Relaxed structures from a DFT study of interstitial O near the interface of Al2O3 on GaN(0001)

They can include metastable forms and reference structures, such as a clean host or a free molecule. Learned potentials proposed many of the starting structures, and made any amorphous part.

A periodic cell (Al52Ga75H4N75O80, charge +1, net moment 1 μB), relaxed in r2SCAN:
286
Lattice="11.4785 0 0 -0.4415 11.47 0 -0.3313 -0.3754 23.6772" pbc="T T T"
N 7.859 5.502 0.038
N 0.798 10.088 0.035
N 8.739 2.458 0.102
N 2.534 4.008 0.093
N 10.95 4.795 0.095
N 6.965 8.551 0.147
N 6.544 0.175 0.222
N 0.338 1.69 0.184
N 4.753 6.264 0.163
N 3.909 9.364 0.19
N 1.686 7.065 0.25
N 10.044 7.837 0.302
N 9.156 10.884 0.298
Ga 5.167 1.489 0.658
Ga 2.161 2.196 0.69
Ga 10.475 3.022 0.742
Ga 7.358 3.742 0.66
Ga 4.319 4.471 0.749
Ga 2.548 10.628 0.735
Ga 8.303 0.739 0.841
Ga 1.216 5.244 0.782
Ga 9.578 6.002 0.788
Ga 6.557 6.75 0.766
Ga 3.484 7.569 0.804
Ga 0.344 8.359 0.828
Ga 5.677 9.832 0.811
Ga 10.97 11.341 0.788
Ga 8.682 9.081 0.885
N 5.195 1.455 2.653
N 2.115 2.215 2.664
N 10.505 2.986 2.706
N 7.401 3.739 2.671
N 4.312 4.5 2.716
N 1.228 5.272 2.733
N 9.616 6.022 2.747
N 6.533 6.797 2.731
N 3.442 7.567 2.745
N 2.548 10.633 2.709
N 10.959 11.386 2.74
N 8.292 0.706 2.772
N 0.36 8.341 2.771
N 8.726 9.098 2.808
N 5.661 9.867 2.752
Ga 3.442 0.958 3.312
Ga 0.356 1.717 3.333
Ga 5.648 3.228 3.32
Ga 2.551 3.99 3.345
Ga 7.845 5.508 3.347
Ga 4.768 6.282 3.349
Ga 3.884 9.359 3.338
Ga 6.513 0.198 3.351
Ga 8.733 2.498 3.355
Ga 10.946 4.759 3.373
Ga 1.68 7.048 3.372
Ga 10.059 7.809 3.37
Ga 6.961 8.576 3.395
Ga 0.801 10.124 3.389
Ga 9.178 10.894 3.376
N 6.522 0.2 5.308
N 3.439 0.976 5.276
N 0.352 1.72 5.302
N 8.748 2.486 5.323
N 5.651 3.246 5.289
N 2.543 4 5.318
N 10.949 4.765 5.338
N 7.853 5.532 5.307
N 4.763 6.305 5.311
N 1.675 7.049 5.33
N 10.061 7.818 5.328
N 6.978 8.6 5.344
N 3.893 9.358 5.294
N 9.179 10.895 5.332
N 0.796 10.125 5.359
Ga 11.372 -0.046 5.935
Ga 8.29 0.7 5.948
Ga 5.2 1.473 5.93
Ga 7.413 3.755 5.936
Ga 4.319 4.516 5.915
Ga 6.535 6.809 5.938
Ga 3.438 7.581 5.936
Ga 0.344 8.309 5.936
Ga 5.653 9.885 5.937
Ga 2.602 10.66 5.882
Ga 2.108 2.22 5.954
Ga 10.513 2.984 5.969
Ga 1.23 5.273 5.98
Ga 9.613 6.034 5.951
Ga 8.753 9.106 5.961
N 2.622 10.677 7.83
N -0.089 -0.059 7.92
N 8.297 0.69 7.911
N 5.192 1.484 7.889
N 2.094 2.218 7.936
N 10.527 2.97 7.945
N 7.42 3.762 7.894
N 4.313 4.534 7.87
N 9.612 6.039 7.907
N 6.541 6.836 7.889
N 3.423 7.599 7.898
N 0.347 8.329 7.917
N 8.779 9.113 7.924
N 5.657 9.904 7.891
N 1.221 5.287 7.967
Ga 0.845 10.139 8.233
Ga 6.516 0.223 8.541
Ga 3.442 0.974 8.546
Ga 8.739 2.474 8.525
Ga 5.644 3.269 8.489
Ga 2.573 4.001 8.536
Ga 7.844 5.551 8.539
Ga 4.768 6.324 8.48
Ga 6.99 8.634 8.501
Ga 3.899 9.38 8.507
Ga 0.349 1.688 8.626
Ga 10.907 4.772 8.575
Ga 1.678 7.085 8.578
Ga 10.064 7.801 8.576
Ga 9.187 10.9 8.579
O 1.335 10.17 10.118
N 5.636 3.3 10.431
N 4.767 6.351 10.408
N 7.009 8.677 10.436
N 6.455 0.276 10.51
N 3.432 1.012 10.532
N 8.733 2.48 10.467
N 2.602 3.983 10.511
N 7.784 5.547 10.501
N 10.01 7.711 10.532
N 3.945 9.377 10.457
N 9.13 10.927 10.537
N 10.873 4.77 10.56
N 1.683 7.054 10.577
N 0.328 1.645 10.652
Ga 7.399 3.749 11.036
Ga 1.23 5.217 11.017
N 0.315 9.887 10.965
Ga 5.169 1.593 11.131
Ga 10.457 2.972 11.141
Ga 4.376 4.597 11.074
Ga 6.502 6.892 11.068
Ga 3.485 7.615 11.099
Ga 8.774 9.117 11.095
Ga 5.701 9.925 11.089
Ga 8.225 0.723 11.178
Ga 2.093 2.241 11.214
Ga 2.853 10.717 11.213
Ga 9.479 5.997 11.289
Ga 0.226 8.018 11.383
Ga 11.186 -0.04 11.465
H 8.267 0.668 12.712
O 1.167 5.016 12.847
O 6.594 7.442 12.818
O 7.346 3.386 12.863
O 4.806 4.825 12.918
O 3.871 7.531 12.894
O 9.11 8.989 12.921
O 5.306 10.002 12.894
O 4.747 2.067 12.951
O 2.561 10.841 13.035
O 1.88 2.443 13.122
O 10.411 2.991 13.062
O 8.981 6.147 13.125
O 0.224 7.846 13.249
O -0.317 10.83 13.204
Al 8.153 7.704 13.673
Al 5.709 3.424 13.765
Al 0.511 3.594 13.82
Al 5.315 8.377 13.83
Al 8.753 2.895 13.907
Al 4.024 6.095 13.928
Al 0.864 6.362 13.972
Al 4.137 10.833 14.016
Al 3.337 2.199 14.114
Al 10.561 9.206 14.145
Al 1.128 11.208 14.344
O 8.702 1.31 14.745
O -0.373 5.348 14.715
O 2.449 6.186 14.786
Al 9.332 5.749 14.928
O 6.979 8.629 14.871
O 5.567 0.478 14.972
O 4.169 3.549 14.977
O 5.118 6.861 15.038
O 4.233 9.377 15.01
O 3.141 0.686 15.094
O 9.614 7.653 15.102
O 0.468 0.848 15.245
O 6.722 2.962 15.209
O 9.025 4.003 15.199
O 0.741 9.676 15.241
O 9.469 10.242 15.27
Al 10.184 0.497 15.405
O 0.895 3.402 15.545
Al 7.071 1.143 15.59
O 7.527 5.91 15.643
Al 7.991 9.609 15.993
Al 6.522 7.298 16.14
Al 7.503 4.199 16.322
Al 4.549 0.821 16.516
Al -0.108 4.799 16.465
Al 2.383 6.413 16.554
O 7.268 11.075 16.57
Al 0.56 1.998 16.713
Al 4.351 3.912 16.72
Al 4.041 9.101 16.705
O 10.305 1.363 16.914
O 9.756 5.752 16.938
O 0.741 6.242 16.924
O 2.533 8.161 16.863
Al 0.995 9.154 16.904
Al 9.655 7.532 17.043
O 7.99 8.218 17.101
O 6.173 1.425 17.19
O 3.812 2.317 17.263
O 5.931 4.484 17.351
O 3.268 5.165 17.422
O 5.323 8.014 17.352
O 10.805 8.846 17.422
O 3.973 10.732 17.444
O -0.193 3.483 17.689
O 8.494 3.773 17.805
Al 7.17 0.368 18.095
O 1.517 1.395 18.14
Al 9.613 2.457 18.098
O 1.572 9.87 18.479
Al 9.084 5.319 18.69
O 8.496 1.184 18.804
Al 3.261 2.301 18.949
O 9.728 7.183 18.983
Al 5.076 7.655 19.076
Al 10.276 9.278 19.101
Al 1.524 -0.023 19.23
Al 5.893 4.62 19.182
O 5.905 10.784 19.242
O 2.107 3.663 19.349
O 8.681 10.089 19.337
O -0.631 10.991 19.3
Al 2.931 5.288 19.38
O 4.65 5.994 19.427
O 3.748 8.802 19.398
Al 4.092 10.645 19.365
Al 0.282 3.44 19.481
O 1.683 6.627 19.46
O 3.398 0.595 19.605
O 10.568 2.134 19.622
O 10.651 4.919 19.62
Al 1.945 8.431 19.648
Al 9.857 0.462 19.707
O 4.785 3.266 19.651
O 7.531 5.205 19.692
Al -0.183 6.646 19.829
O 6.502 8.083 19.939
Al 7.112 9.677 19.867
O 0.12 8.495 20.071
O 1.578 -0.282 21.142
O 6.717 2.064 21.338
O 3.047 5.12 21.305
O 3.98 10.609 21.322
O 9.299 0.595 21.433
O 0.549 3.604 21.36
Al 5.232 2.932 21.539
O 5.805 4.758 21.527
O 2.043 8.647 21.467
O 3.408 2.279 21.561
O 8.94 3.849 21.589
Al 7.599 5.125 21.633
O 10.824 6.359 21.592
O 7.239 9.745 21.637
Al 3.17 0.452 21.673
O 8.032 6.913 21.724
O 4.828 7.635 21.738
O 10.029 9.261 21.744
Al 0.473 9.584 21.759
Al 8.338 2.119 21.884
Al 2.245 3.634 21.888
Al 10.595 4.539 21.859
Al 6.635 8.056 21.884
Al 4.481 5.886 21.974
Al 3.666 8.996 22.015
Al 9.635 7.529 22.152
Al 8.757 10.459 22.16
H -0.013 1.294 22.84
H 6.251 -0.225 22.878
H 1.339 6.719 22.907
N 5.263 2.869 23.649
N 3.097 0.51 23.651

A periodic cell (Al52Ga75H4N75O80, charge +2, net moment 2 μB), relaxed in r2SCAN:
286
Lattice="11.4785 0 0 -0.4415 11.47 0 -0.3313 -0.3754 23.6772" pbc="T T T"
N 7.861 5.498 0.038
N 0.796 10.088 0.041
N 8.74 2.458 0.107
N 2.527 4.006 0.073
N 10.953 4.785 0.131
N 6.539 0.174 0.228
N 0.338 1.688 0.187
N 4.747 6.265 0.167
N 6.963 8.556 0.151
N 3.905 9.365 0.189
N 1.684 7.065 0.252
N 10.046 7.833 0.295
N 9.157 10.89 0.288
Ga 5.16 1.485 0.664
Ga 2.159 2.197 0.694
Ga 7.354 3.737 0.664
Ga 4.312 4.469 0.744
Ga 2.547 10.629 0.739
Ga 8.298 0.734 0.842
Ga 10.474 3.005 0.761
Ga 1.229 5.244 0.791
Ga 9.574 6.005 0.8
Ga 6.553 6.752 0.762
Ga 3.482 7.574 0.813
Ga 0.343 8.358 0.831
Ga 5.669 9.831 0.819
Ga 10.969 11.339 0.792
Ga 8.684 9.085 0.881
N 5.184 1.445 2.66
N 2.111 2.207 2.671
N 10.501 2.969 2.716
N 7.393 3.727 2.667
N 4.305 4.495 2.712
N 1.231 5.267 2.736
N 6.525 6.791 2.725
N 2.541 10.626 2.711
N 10.955 11.378 2.74
N 8.285 0.695 2.774
N 9.61 6.015 2.758
N 3.437 7.567 2.756
N 0.353 8.333 2.775
N 8.722 9.093 2.812
N 5.646 9.859 2.76
Ga 3.431 0.943 3.328
Ga 0.354 1.701 3.346
Ga 5.637 3.218 3.317
Ga 2.548 3.981 3.35
Ga 7.828 5.497 3.335
Ga 4.761 6.276 3.349
Ga 6.506 0.189 3.354
Ga 8.724 2.488 3.356
Ga 10.948 4.745 3.361
Ga 1.676 7.043 3.378
Ga 10.056 7.804 3.377
Ga 6.95 8.57 3.388
Ga 3.87 9.36 3.361
Ga 0.796 10.118 3.388
Ga 9.178 10.892 3.379
N 6.516 0.183 5.313
N 3.42 0.944 5.299
N 0.347 1.692 5.317
N 8.736 2.473 5.323
N 5.634 3.228 5.286
N 2.535 3.992 5.32
N 10.954 4.736 5.32
N 7.825 5.511 5.291
N 4.757 6.297 5.314
N 1.667 7.042 5.339
N 6.958 8.589 5.341
N 3.865 9.359 5.327
N 0.784 10.113 5.349
N 9.182 10.89 5.339
N 10.057 7.803 5.355
Ga 8.282 0.688 5.947
Ga 5.185 1.453 5.926
Ga 7.395 3.734 5.932
Ga 4.312 4.505 5.912
Ga 9.595 5.981 5.887
Ga 6.528 6.799 5.939
Ga 3.432 7.569 5.945
Ga 0.358 8.322 5.939
Ga 8.727 9.108 5.931
Ga 5.634 9.874 5.947
Ga 2.553 10.639 5.947
Ga 11.383 -0.077 5.968
Ga 2.102 2.212 5.957
Ga 10.506 2.959 5.96
Ga 1.221 5.266 5.979
N 9.582 5.949 7.837
N 8.29 0.668 7.913
N 5.171 1.455 7.879
N 2.092 2.22 7.931
N 10.516 2.944 7.934
N 7.399 3.732 7.892
N 4.307 4.525 7.865
N 6.547 6.827 7.902
N 3.415 7.582 7.91
N 0.343 8.323 7.941
N 8.756 9.105 7.91
N 5.637 9.885 7.909
N 2.537 10.64 7.923
N -0.081 -0.093 7.96
N 1.204 5.286 7.975
Ga 10.03 7.735 8.297
Ga 6.504 0.214 8.539
Ga 8.729 2.456 8.52
Ga 5.618 3.238 8.482
Ga 2.566 4.004 8.534
Ga 7.826 5.512 8.537
Ga 4.769 6.309 8.477
Ga 6.98 8.626 8.518
Ga 3.872 9.368 8.518
Ga 0.794 10.1 8.5
Ga 3.425 0.959 8.551
Ga 0.352 1.681 8.606
Ga 10.9 4.735 8.563
Ga 1.671 7.075 8.591
Ga 9.184 10.889 8.575
N 9.98 7.333 10.266
N 5.597 3.262 10.413
N 4.802 6.342 10.405
N 6.469 0.274 10.496
N 3.401 0.981 10.511
N 8.731 2.489 10.465
N 2.588 4.03 10.5
N 7.77 5.501 10.516
N 7.006 8.703 10.472
N 3.853 9.393 10.467
N 9.211 11.002 10.54
N 0.368 1.627 10.616
N 10.887 4.694 10.556
N 1.7 7.105 10.611
O 0.92 10.129 10.565
N 10.324 8.428 10.806
Ga 7.34 3.699 11.037
Ga 1.21 5.256 11.033
Ga 10.478 2.89 11.146
Ga 4.374 4.583 11.068
Ga 6.528 6.881 11.084
Ga 3.539 7.598 11.093
Ga 5.62 9.955 11.072
Ga 8.232 0.76 11.179
Ga 5.139 1.553 11.169
Ga 2.13 2.264 11.188
Ga 2.676 10.71 11.203
Ga -0.091 -0.124 11.327
Ga 8.606 9.377 11.277
Ga 9.462 5.75 11.359
Ga 0.633 8.403 11.535
H 8.271 0.602 12.707
O 6.588 7.383 12.845
O 4.752 1.94 12.948
O 7.303 3.347 12.858
O 4.789 4.782 12.906
O 1.084 5.025 12.851
O 3.89 7.524 12.896
O 5.321 10.022 12.884
O 1.837 2.445 13.014
O 9.032 8.95 12.995
O -0.182 10.568 12.998
O 10.384 2.988 13.072
O 2.551 10.792 13.058
O 9.062 6.107 13.152
O 0.28 7.831 13.275
Al 8.121 7.626 13.725
Al 5.6 3.303 13.755
Al 0.512 3.56 13.801
Al 5.297 8.408 13.833
Al 8.706 2.893 13.895
Al 4.063 6.071 13.915
Al 0.871 6.323 14.025
Al 4.144 10.926 13.976
Al 10.557 9.157 14.168
Al 1.142 11.113 14.31
Al 2.882 2.37 14.477
O 8.652 1.313 14.736
O 2.479 6.155 14.766
O -0.271 5.174 14.856
O 6.958 8.63 14.869
O 5.549 0.49 15.02
O 4.14 3.576 14.986
Al 9.37 5.715 14.964
O 4.251 9.44 14.985
O 0.399 0.769 15.095
O 5.094 6.87 15.067
O 9.66 7.619 15.104
O 3.074 0.687 15.151
O 6.673 2.975 15.212
O 8.971 4.008 15.182
O 0.692 9.618 15.242
O 9.442 10.249 15.228
O 1.404 3.097 15.331
Al 10.139 0.509 15.378
Al 7.038 1.176 15.607
O 7.543 5.959 15.623
Al 7.955 9.646 15.962
Al 6.502 7.321 16.149
Al 7.459 4.226 16.286
Al 4.526 0.845 16.521
Al 2.465 6.507 16.506
Al 0.651 1.983 16.621
O 7.264 11.105 16.572
Al 4.337 3.958 16.72
Al -0.123 5.097 16.67
Al 4.087 9.177 16.682
O 10.349 1.484 16.813
O 0.755 6.583 16.787
O 2.616 8.226 16.834
O 9.745 5.825 16.943
Al 0.975 9.045 16.896
Al 9.612 7.607 17.067
O 7.966 8.265 17.084
O 6.166 1.458 17.218
O 3.814 2.359 17.27
O 5.921 4.536 17.349
O 3.214 5.201 17.409
O 5.334 8.061 17.36
O 10.753 8.909 17.437
O 0.068 3.577 17.498
O 3.993 10.768 17.473
O 8.512 3.827 17.763
Al 9.559 2.46 18.025
Al 7.151 0.377 18.099
O 1.523 1.36 18.071
O 1.549 9.833 18.465
Al 9.059 5.354 18.707
O 8.511 1.192 18.755
Al 3.321 2.319 18.975
O 9.686 7.204 18.99
Al 5.072 7.682 19.079
Al 10.282 9.334 19.122
Al 1.546 -0.029 19.188
Al 5.891 4.642 19.192
O 5.913 10.802 19.265
O -0.622 11.038 19.306
Al 0.323 3.48 19.386
O 2.147 3.663 19.357
O 10.722 4.969 19.414
Al 2.926 5.318 19.379
O 4.644 6.011 19.407
O 1.661 6.639 19.423
O 3.745 8.817 19.426
O 8.686 10.129 19.353
Al 4.1 10.656 19.382
O 10.579 2.208 19.484
O 3.394 0.602 19.596
Al 9.875 0.515 19.689
O 4.818 3.269 19.656
O 7.533 5.205 19.7
Al 1.941 8.443 19.654
Al -0.205 6.669 19.826
O 6.505 8.098 19.94
Al 7.121 9.69 19.874
O 0.105 8.498 20.076
O 1.585 -0.288 21.132
O 6.733 2.083 21.337
O 0.534 3.635 21.306
O 3.04 5.144 21.296
O 3.976 10.622 21.329
O 9.332 0.636 21.415
O 3.409 2.288 21.545
O 5.802 4.772 21.527
O 2.035 8.638 21.472
Al 5.243 2.938 21.553
O 8.964 3.859 21.575
Al 7.6 5.132 21.649
O 10.772 6.311 21.555
O 7.247 9.761 21.641
Al 3.162 0.459 21.678
O 8.02 6.92 21.726
O 4.829 7.642 21.738
O 10.029 9.265 21.743
Al 0.477 9.592 21.77
Al 8.347 2.135 21.896
Al 2.236 3.644 21.858
Al 10.606 4.515 21.931
Al 6.632 8.071 21.889
Al 4.476 5.896 21.983
Al 3.661 9 22.011
Al 9.626 7.527 22.146
Al 8.768 10.482 22.145
H -0.015 1.29 22.843
H 6.244 -0.231 22.884
H 1.351 6.721 22.908
N 5.26 2.866 23.646
N 3.091 0.513 23.651

A periodic cell (Al52Ga75H4N75O80), relaxed in r2SCAN:
286
Lattice="11.4785 0 0 -0.4415 11.47 0 -0.3313 -0.3754 23.6772" pbc="T T T"
N 7.868 5.497 0.034
N 0.795 10.089 0.034
N 8.746 2.457 0.108
N 2.531 4.005 0.079
N 10.96 4.785 0.114
N 6.968 8.554 0.145
N 6.545 0.173 0.226
N 0.342 1.687 0.185
N 4.754 6.264 0.164
N 1.69 7.062 0.247
N 3.91 9.366 0.184
N 10.05 7.833 0.288
N 9.157 10.888 0.28
Ga 5.166 1.483 0.668
Ga 2.163 2.193 0.697
Ga 7.362 3.738 0.67
Ga 4.319 4.468 0.746
Ga 2.549 10.627 0.738
Ga 8.306 0.733 0.847
Ga 10.482 3.01 0.762
Ga 1.229 5.243 0.796
Ga 9.584 6.003 0.796
Ga 6.563 6.75 0.765
Ga 3.488 7.573 0.813
Ga 0.348 8.357 0.828
Ga 5.675 9.828 0.82
Ga 10.968 11.337 0.793
Ga 8.689 9.082 0.881
N 5.195 1.44 2.657
N 2.122 2.199 2.666
N 10.513 2.972 2.714
N 7.407 3.728 2.669
N 4.319 4.487 2.706
N 1.238 5.262 2.739
N 9.624 6.015 2.746
N 6.544 6.786 2.725
N 2.548 10.62 2.702
N 10.962 11.373 2.735
N 8.298 0.691 2.774
N 3.448 7.56 2.75
N 0.364 8.329 2.764
N 8.733 9.089 2.803
N 5.66 9.853 2.756
Ga 3.443 0.933 3.335
Ga 5.652 3.212 3.327
Ga 4.777 6.269 3.347
Ga 6.518 0.183 3.362
Ga 0.363 1.696 3.352
Ga 8.738 2.484 3.364
Ga 2.561 3.972 3.35
Ga 10.951 4.748 3.381
Ga 7.854 5.497 3.355
Ga 1.683 7.042 3.389
Ga 10.069 7.802 3.385
Ga 6.967 8.567 3.401
Ga 3.88 9.357 3.362
Ga 0.805 10.111 3.397
Ga 9.189 10.882 3.395
N 6.531 0.176 5.311
N 3.438 0.926 5.294
N 0.36 1.688 5.309
N 8.755 2.465 5.319
N 5.661 3.216 5.287
N 2.559 3.971 5.307
N 10.955 4.745 5.335
N 7.87 5.512 5.307
N 4.781 6.28 5.298
N 1.679 7.037 5.34
N 10.077 7.806 5.337
N 6.983 8.583 5.343
N 3.881 9.353 5.312
N 0.795 10.102 5.342
N 9.197 10.875 5.343
Ga 5.199 1.44 5.942
Ga 7.424 3.734 5.945
Ga 4.333 4.492 5.916
Ga 6.551 6.788 5.942
Ga 3.459 7.559 5.931
Ga -0.077 -0.086 5.989
Ga 8.301 0.677 5.954
Ga 2.119 2.188 5.963
Ga 10.522 2.958 5.971
Ga 1.243 5.244 5.971
Ga 9.63 6.025 5.968
Ga 0.357 8.319 5.981
Ga 8.761 9.087 5.977
Ga 5.648 9.863 5.952
Ga 2.557 10.621 5.97
N -0.068 -0.095 7.945
N 8.304 0.666 7.906
N 5.187 1.44 7.889
N 2.113 2.176 7.922
N 10.533 2.948 7.932
N 7.437 3.738 7.894
N 4.338 4.5 7.86
N 1.245 5.233 7.937
N 9.637 6.032 7.923
N 6.573 6.805 7.883
N 3.464 7.559 7.872
N 0.362 8.315 7.945
N 8.784 9.086 7.931
N 5.647 9.871 7.899
N 2.542 10.612 7.921
Ga 6.525 0.193 8.543
Ga 8.752 2.447 8.533
Ga 5.658 3.223 8.495
Ga 2.604 3.947 8.527
Ga 4.804 6.285 8.482
Ga 1.698 7.048 8.499
Ga 6.993 8.606 8.51
Ga 3.877 9.346 8.525
Ga 3.438 0.911 8.585
Ga 0.364 1.67 8.62
Ga 10.927 4.746 8.564
Ga 7.873 5.524 8.558
Ga 10.09 7.796 8.615
Ga 0.795 10.088 8.619
Ga 9.202 10.88 8.576
N 5.667 3.231 10.418
N 4.899 6.272 10.4
N 1.983 6.704 10.392
N 6.987 8.656 10.444
N 6.499 0.233 10.488
N 3.423 0.873 10.541
N 8.749 2.443 10.47
N 2.668 3.862 10.487
N 10.891 4.733 10.536
N 7.88 5.52 10.521
N 3.858 9.346 10.467
N 9.212 10.897 10.526
N 0.357 1.664 10.624
N 10.068 7.783 10.583
N 0.773 10.089 10.577
Ga 7.414 3.716 11.045
Ga 1.262 5.046 10.968
Ga 5.635 9.916 11.047
Ga 10.469 2.933 11.139
Ga 4.412 4.531 11.055
Ga 6.587 6.845 11.089
Ga 3.642 7.554 11.083
Ga 8.729 9.136 11.116
Ga 8.275 0.673 11.174
Ga 5.166 1.504 11.155
Ga 2.159 2.151 11.226
Ga 2.54 10.57 11.219
Ga -0.089 -0.127 11.291
Ga 9.581 6.02 11.296
Ga 0.107 8.521 11.513
O 1.612 7.483 11.612
H 8.307 0.626 12.708
O 1.069 5.017 12.798
O 6.649 7.378 12.849
O 4.824 1.922 12.924
O 7.319 3.384 12.871
O 4.77 4.762 12.906
O 4.012 7.491 12.879
O 9.048 9.021 12.949
O 5.369 9.992 12.868
O 1.828 2.457 13.057
O 10.377 3.01 13.074
O 9.072 6.146 13.148
O -0.247 10.698 13.079
O 2.564 10.838 13.109
O 0.048 7.937 13.373
Al 5.599 3.304 13.732
Al 8.181 7.687 13.7
Al 0.48 3.614 13.792
Al 0.842 6.424 13.845
Al 5.348 8.371 13.812
Al 8.714 2.913 13.887
Al 4.049 6.061 13.914
Al 4.192 10.868 13.918
Al 10.52 9.259 14.174
Al 1.126 11.19 14.319
Al 2.801 2.439 14.559
O 2.421 6.234 14.707
O 8.617 1.341 14.754
O -0.282 5.268 14.806
Al 9.347 5.742 14.933
O 6.953 8.62 14.882
O 5.487 0.478 15.016
O 4.104 3.607 14.992
O 4.271 9.407 14.962
O 0.36 0.847 15.12
O 5.087 6.826 15.088
O 9.555 7.649 15.146
O 6.635 2.986 15.224
O 8.979 4.018 15.19
O 2.977 0.791 15.253
O 0.687 9.728 15.292
O 9.408 10.275 15.269
Al 10.104 0.534 15.376
O 1.325 3.192 15.372
Al 6.984 1.18 15.593
O 7.529 5.938 15.68
Al 7.926 9.642 15.985
Al 6.49 7.307 16.148
Al 7.454 4.222 16.294
Al 4.454 0.853 16.502
Al 2.417 6.508 16.468
Al 0.598 1.982 16.631
Al -0.14 5.061 16.608
O 7.212 11.105 16.567
Al 4.339 3.98 16.721
Al 4.061 9.164 16.651
O 2.568 8.235 16.823
O 10.305 1.434 16.86
O 0.763 6.477 16.924
Al 0.97 9.13 16.91
O 9.745 5.823 16.961
Al 9.587 7.606 17.053
O 7.937 8.281 17.133
O 6.113 1.454 17.209
O 3.793 2.392 17.288
O 5.917 4.525 17.375
O 3.231 5.24 17.395
O 5.307 8.06 17.354
O 10.759 8.89 17.446
O -0.039 3.554 17.511
O 3.952 10.758 17.453
O 8.493 3.823 17.777
Al 9.551 2.467 18.038
Al 7.117 0.391 18.087
O 1.477 1.387 18.101
O 1.55 9.864 18.494
Al 9.062 5.355 18.699
O 8.473 1.198 18.768
Al 3.322 2.341 18.989
O 9.683 7.211 19.01
Al 5.058 7.681 19.067
Al 10.262 9.313 19.125
Al 1.518 -0.006 19.208
Al 5.892 4.643 19.201
O 2.134 3.685 19.334
O 5.886 10.8 19.25
O -0.641 11.024 19.318
Al 0.308 3.465 19.382
Al 2.916 5.334 19.359
O 4.641 6.011 19.422
O 3.733 8.814 19.429
O 8.67 10.128 19.352
Al 4.07 10.655 19.354
O 10.553 2.198 19.512
O 10.7 4.953 19.468
O 1.667 6.648 19.472
O 3.382 0.616 19.593
Al 9.847 0.504 19.679
O 4.82 3.269 19.677
O 7.534 5.209 19.708
Al 1.931 8.449 19.66
Al -0.2 6.665 19.816
O 6.488 8.097 19.936
Al 7.099 9.692 19.858
O 0.102 8.503 20.081
O 1.572 -0.27 21.141
O 6.732 2.082 21.345
O 0.541 3.617 21.308
O 3.042 5.137 21.298
O 3.966 10.627 21.319
O 9.317 0.629 21.414
O 3.403 2.29 21.544
O 5.806 4.774 21.532
O 2.03 8.658 21.477
Al 5.244 2.941 21.56
O 8.961 3.857 21.579
Al 7.604 5.133 21.648
O 10.786 6.321 21.56
O 7.232 9.763 21.631
Al 3.159 0.462 21.677
O 8.02 6.924 21.723
O 4.824 7.644 21.741
O 10.019 9.266 21.737
Al 0.468 9.599 21.766
Al 8.348 2.134 21.897
Al 2.235 3.647 21.869
Al 10.61 4.519 21.903
Al 6.628 8.071 21.883
Al 4.475 5.897 21.977
Al 3.66 9.007 22.007
Al 9.629 7.527 22.14
Al 8.755 10.478 22.14
H -0.01 1.29 22.84
H 6.252 -0.231 22.882
H 1.354 6.714 22.904
N 3.097 0.512 23.648
N 5.266 2.865 23.646
